Simulation summary

Formula	Space group	Functional	Gravimetric heat capacity at constant volume (298 K) [J g⁻¹ K⁻¹]
ordered Ga$_{0.25}$Al$_{0.75}$P	P$\bar{4}$3m, #215	r²SCAN	0.604
Mg2MnSnO6	R3	r2SCAN+U	0.570
Ba$_{3}$MgUS$_{6}$	R$\bar{3}$c, #167	r2SCAN+rVV10	0.296
YBiNi$_{2}$O$_{6}$	R3, #146	r2SCAN+U	0.388
Sr6TeSe3S2	C2/m	r2SCAN+rVV10	0.303
ScCrS$_{3}$	R$\bar{3}$, #148	r²SCAN	0.574
chromic anhydride	P2$_{1}$/c, #14	r2SCAN+rVV10	0.693
BaAuSeF	Cmme, #67	r²SCAN	0.221
TlBi$_{2}$Cl$_{7}$	P$\bar{1}$, #2	r2SCAN+rVV10	0.275
La$_{3}$CuGeSe$_{7}$	P6$_{3}$, #173	r2SCAN+rVV10	0.259
Cu$_{5}$O$_{2}$(AsO$_{4}$)$_{2}$	P$\bar{1}$, #2	r²SCAN	0.512
SrCuInSe3	P21/m	r2SCAN+rVV10	0.288